Sr8Ir4CoPt3 (R3m)
functional: hybrid DFT (HSE06)
magnetic moment: 0.14 μB per atom